Computed values

Q: What does ωB97M-V//ωB97X-D3(BJ) give for gaseous Ru(NMe2)3 (name: tris(dimethylamido)ruthenium)?
A: The change in the anion's energy on relaxing from the neutral's geometry is -0.07 eV.

Task: estimate the HSE06 on r2SCAN geometries result for a Zn atom (with a share of the trapped electrons; neighbours O at 1.98, 2.05 and 2.23 Å; nearest metal In at 2.66 Å; 1.99 Å from the defect) at an O vacancy holding one H (charge -1; as H on metal; the missing O was bonded to 2 In, 1 Ga and 1 Zn; nearest metals In at 1.9 Å, Ga at 1.9 Å, Zn at 2.0 Å, In at 2.7 Å and Ga at 3.6 Å) in amorphous InGaZnO₄ cooled from the melt at 270 K/ps (remark: such values missed their lab check; a learned potential made the glass; it may ionize in a larger cell; metals trap two of the electrons, and in HSE06 such forms are almost never as stable as charge +1).
Answer: quadrupole coupling C_Q of ⁶⁷Zn 16.5 MHz and field-gradient asymmetry η 0.65

Task: estimate the PBEsol on HSE06 geometries result for iron incorporated on the zirconium sublattice in monoclinic zirconia (charge +1, spin 5/2, about C1 symmetry, nucleus: Fe with 6 O at 1.80 to 2.22 Å, part of the defect and with the most spin) (remark: transition-metal guests' couplings missed their lab check; not a gapped ground state in this method; the orbital term is left out, and may be large).
Answer: isotropic ⁵⁷Fe hyperfine coupling a -9.20 MHz and axial ⁵⁷Fe hyperfine coupling b (A∥ = a + 2b) 2.91 MHz

Q: What does r2SCAN meta-GGA give for an isolated 1.82 nm thick (111) slab of intermetallic IrAl (Pm-3m, No. 221) (21 atomic planes thick, aluminum outermost on each side) (remark: this method missed its lab check on elements' work functions)?
A: The work function is 4.82 eV.

Q: What does r2SCAN+rVV10 give for Ir_6 on the α-cristobalite SiO₂(101) surface, surface F concentration 4.9 nm⁻² (remark: this method missed its lab check; reactions weren't searched for, so a lower one may exist)?
A: The energy of a form that breaks surface bonds, relative to the lowest intact form is -0.29 eV.

Task: estimate the CCSD(T)//ωB97X-D3(BJ) result for the B⁺ + Br + 2e⁻ channel of gas-phase BBr electron ionization (remark: not checked against measurements).
Answer: thermochemical threshold energy at 0 K 12.55 eV

Task: estimate the optB88-vdW//rev-vdW-DF2 result for SiHOH* → OH* + SiH* on Si-terminated Mo₃Si(110) (remark: not checked against measurements).
Answer: reaction energy (each species adsorbed separately) 0.24 eV

Q: What does BEEF-vdW on rescaled rev-vdW-DF2 geometries give for Al in place of one Rh atom 5.2 Å below the Rh(110) surface (remark: the same calculation in rev-vdW-DF2 missed its lab check on pure metals; run without spin, though it may be magnetic)?
A: The substitution energy (Al taken from solid Al, Rh returned to solid Rh) is -1.93 eV.

Q: What does ωB97X-D3(BJ) give for gaseous SiCl3(OAc)⁺ (doublet, cation of: (acetato)trichlorosilane)?
A: The shortest Si-Cl distance (center to ligand) is 1.975 Å, the longest Si-Cl distance (center to ligand) is 2.044 Å, the shortest Si-O distance (center to ligand) is 1.716 Å, the longest Si-O distance (center to ligand) is 3.018 Å, the smallest Cl-Si-Cl angle is 112 degrees and the largest Cl-Si-Cl angle is 116 degrees.

Q: What does r2SCAN on r2SCAN+rVV10 geometries give for a C atom (bonded to 3 H and C) of intact adsorbed EtSH on fluorinated monoclinic HfO2(-111), with 18.3 F per nm² (coverage 0.76 per nm²) (remark: the surface is metastable, as it has a lower form; a bond of the surface opens)?
A: The Bader charge of C (ground state) is 0.05 e, the Bader charge of C (with the core hole, counting its charge) is -1.09 e and the adsorbate's gain of Bader electrons with the core hole (which overstates the charge transfer) is 0.10.

Task: estimate the r2SCAN meta-GGA result for amorphous indium gallium zinc oxide (In:Ga:Zn = 4:1:1 in atomic ratio) with interstitial hydrogen (174-atom supercell, sample 4, EF at the CBM, referenced to ½H₂) (remark: a learned potential made the glass; the activation energy is too high, to judge by measurements).
Answer: lowest formation energy plus long-range migration barrier (charge +1) -0.25 eV

Task: estimate the DFT (PBEsol) result for ZrO₂ in the polar orthorhombic Pca2_1 structure with Al replacing 12.5% and Ti replacing 6.25% of the cations, charge-balanced by vacancies on 3.12% of the O sites (zero external stress, one Zr₂₆Al₄Ti₂O₆₂ SQS supercell, one domain, index 1 for the long axis and 3 for the polar axis, pointing along P relative to fluorite) (remark: not checked against measurements).
Answer: piezoelectric constant e33 -1.89 C/m², piezoelectric constant e31 -1.48 C/m², piezoelectric constant e32 -1.19 C/m², piezoelectric constant e15 -0.29 C/m² and piezoelectric constant e24 0.40 C/m²